Computed values

(010)-oriented B5P2AsSb2 surface (#44), 6.8 Å film | GGA-PBEsol (remark: doubtful: the gap is so narrow that the bands may be crossed or inverted) | calculated direct gap Eg,dir 0.572 eV
Ti5Ge3 (#69), neutral missing titanium atom (v_{Ti}) (14-fold site), 32-atom cell | HSE | density of states within about 0.4 eV of the Fermi energy 0.702 states/eV per atom
(100)-oriented PdRh3 surface (#139), 3.8 Å film | r2SCAN+rVV10 (remark: doubtful: it includes the strain energy of another functional's geometry) | specific surface energy 2.64 J/m2
(100)-oriented SnAu2SrS4 surface (#23), 12.9 Å film | GGA-PBEsol | electron affinity 4.35 eV
rutile hafnium dioxide, neutral missing oxygen atom (v_{O}), 24-atom cell, Hf-rich | GGA-PBEsol | ΔEf 1.69 eV
In3Au3Sb (#148), substitutional tin on the indium site (Sn_{In}), 1 in 12 | r²SCAN (remark: doubtful: it includes the strain energy of another functional's geometry) | substitutional energy 0.32 eV
SnSiGe2C4 (I212121) | PET-OMat-S (machine-learned potential) | volume per atom 12.7 Å³ per atom
(110)-oriented BiGaPt2Hf2 surface (#122), 6.7 Å film | WC (remark: doubtful: it includes the strain energy of another functional's geometry) | specific surface energy 1.79 J/m2
Cu4Hf3SiGe (#174) | PET-MAD-S 1.6 (machine-learned potential) | isotropic shear modulus μ (Hill approximation) 77.92 GPa | Hill-averaged Young's modulus 197.8 GPa | highest Γ-point phonon frequency of the simulation cell 366.6 1/cm | E_mix (ref. Hf3Cu4Si2 and Hf3Cu4Ge2, both P-62m) -1.762 meV per atom | Poisson's ratio from the Hill-averaged bulk and shear moduli 0.270 | vL (polycrystal) 4.769 km/s
(100)-oriented ZnCu5Au4 surface (#12), 13.4 Å film | r²SCAN (remark: doubtful) | density of states within about 0.2 eV of the Fermi energy 0.290 states/eV per atom
Ba2CaAu3Sn4 (P-4m2), neutral Ba interstitial, 30-atom cell | HSEsol | density of states within about 0.4 eV of the Fermi energy 0.339 states/eV per atom
AlPd2Pt (#140), substitutional silver on the platinum site (Ag_{Pt}), 1 in 8 | HSE | density of states within about 0.4 eV of the Fermi energy 0.388 states/eV per atom
LaNiBi (F-43m), (110) surface, 7.0 Å film | PET-OMat-S (machine-learned potential) | specific surface energy 0.83 J/m2
PtPd3Bi8 (R-3) | r²SCAN | density of states within about 0.4 eV of the Fermi energy 0.431 states/eV per atom
Fe3LaSr2O9 (#164) | PBEsol+DMFT | long-time d-shell moment in the paramagnet (maximum over sites) 3.976 Bohr magnetons | largest instantaneous d-shell magnetic moment 4.104 Bohr magnetons
(110)-oriented InAg2Mg surface (#225), 7.0 Å film | r²SCAN | density of states within about 0.2 eV of the Fermi energy 0.321 states/eV per atom
CoLa2Ba (#164) | r²SCAN | density of states within about 0.2 eV of the Fermi energy 1.009 states/eV per atom | mean Fermi speed 2.644 10⁵ m/s
GaNiFeNb (#119) | r2SCAN+rVV10 | enthalpy of formation -0.16 eV per atom
Ca6S5 (#12), substitutional chlorine on the sulfur site (Cl_{S}) (site 3 of 3), 1 in 15 | HSE (remark: doubtful: it includes the strain energy of another functional's geometry) | substitutional energy 1.27 eV
(101)-oriented Ga5PtRh4 surface (#123), 8.6 Å film | MACE-MPA-0 (machine-learned potential) | specific surface energy 1.64 J/m2
MoTaN (#129), substitutional platinum on the molybdenum site (Pt_{Mo}), 1 in 8 | HSE | substitutional energy 1.12 eV
Ga2Ru2YC (#123), neutral missing carbon atom (v_{C}), 24-atom cell | GGA-PBEsol | density of states within about 0.4 eV of the Fermi energy 0.437 states/eV per atom
ZnW2Ti3, (110) surface slab, about 9 Å thick, with V for the outermost Ti | GGA-PBEsol (remark: doubtful) | largest atomic spin magnetic moment 0.467 Bohr magnetons
TaZr2Hf3N6 (#156) | GGA-PBEsol | bulk modulus K 286 GPa
ordered ZrSb0.5As0.25P0.25 (#164), neutral missing antimony atom (v_{Sb}), 32-atom cell, from the pure elements | MACE-MPA-0 (machine-learned potential) | ΔEf 3.08 eV
SnSi4C3Ge2 (Imm2), sheet, 1 layer | r2SCAN+rVV10 | enthalpy of formation 0.26 eV per atom
(001)-oriented cobalt phosphoselenide surface (#61), 16.6 Å film | r²SCAN | calculated energy band gap 0.50 eV
BiPd4As3 (#44) | rev-vdW-DF2 (remark: doubtful: it includes the strain energy of another functional's geometry) | enthalpy of formation -0.30 eV per atom
ZrNi4Cu (F-43m) | MS-PBEl | density of states within about 0.4 eV of the Fermi energy 0.635 states/eV per atom
W2B3 (#44) | PET-OMAD-S (machine-learned potential) | bulk modulus K 309 GPa
(110)-oriented Cu4ScY5 surface (#123), 4.8 Å film | HISS | density of states within about 0.2 eV of the Fermi energy 0.712 states/eV per atom
TlSe-type In0.5Ga0.5Te | r²SCAN | volume per atom 30.9 Å³ per atom